First-principles data

r2SCAN+rVV10 gives C10H20N4O3 (P-1) an electron density of states mass of 1.2 m_e, an effective density of conduction states at 300 K of 3.3e+19 per cm³, a distance to the next conduction band of 0.27 eV, a hole mass of 8.7 m_e, a hole density of states mass of 7.7 m_e and an effective density of valence states at 300 K of 5.3e+20 per cm³.
r2SCAN meta-GGA gives orthorhombic silver hexaselenohypodiphosphate (Ag₂PSe₃) (P2₁2₁2₁, No. 19) an electron density of states mass of 1.3 m_e, an effective density of conduction states at 300 K of 3.9e+19 per cm³, a distance to the next conduction band of 0.00 eV, a hole mass of 1.8 m_e, a hole density of states mass of 4.6 m_e and an effective density of valence states at 300 K of 2.5e+20 per cm³.
r2SCAN+U gives triclinic BaMn₂(P₂O₇)₂ (P1̄, No. 2) an electron density of states mass of 3.9 m_e, an effective density of conduction states at 300 K of 2e+20 per cm³, a distance to the next conduction band of its spin of 2.32 eV, a hole mass of 8.5 m_e, a hole density of states mass of 6.9 m_e and an effective density of valence states at 300 K of 4.6e+20 per cm³.
r2SCAN meta-GGA predicts that monoclinic CsHB₂P₂O₉ (P2₁/c, No. 14) has an electron density of states mass of 0.53 m_e, an effective density of conduction states at 300 K of 9.7e+18 per cm³, a distance to the next conduction band of 0.80 eV, a hole mass of 30 m_e, a hole density of states mass of 23 m_e and an effective density of valence states at 300 K of 2.7e+21 per cm³.
r2SCAN meta-GGA predicts that NpO(AsO4) (C2/c) has an electron density of states mass of 11 m_e, an effective density of conduction states at 300 K of 9.2e+20 per cm³, a distance to the next conduction band of its spin of 0.00 eV, a hole mass of 10 m_e, a hole density of states mass of 9.8 m_e and an effective density of valence states at 300 K of 7.6e+20 per cm³.
r2SCAN+rVV10 gives orthorhombic Cs₂CdZrS₄ (Fddd, No. 70) an electron density of states mass of 0.46 m_e, an effective density of conduction states at 300 K of 7.9e+18 per cm³, a distance to the next conduction band of 0.17 eV, a hole mass of 3.6 m_e, a hole density of states mass of 11 m_e and an effective density of valence states at 300 K of 9.4e+20 per cm³.
r2SCAN meta-GGA predicts that rhombohedral Ca3SiO5 (R3m) has an electron density of states mass of 0.49 m_e, an effective density of conduction states at 300 K of 8.6e+18 per cm³, a distance to the next conduction band of 1.26 eV, a hole mass of 4.3 m_e, a hole density of states mass of 6.4 m_e and an effective density of valence states at 300 K of 4.1e+20 per cm³.
r2SCAN+rVV10 gives UHCl2 (P63/mmc) an electron density of states mass of 2.6 m_e, an effective density of conduction states at 300 K of 1.1e+20 per cm³, a distance to the next conduction band of its spin of 0.00 eV, a hole mass of 26 m_e, a hole density of states mass of 19 m_e and an effective density of valence states at 300 K of 2.1e+21 per cm³.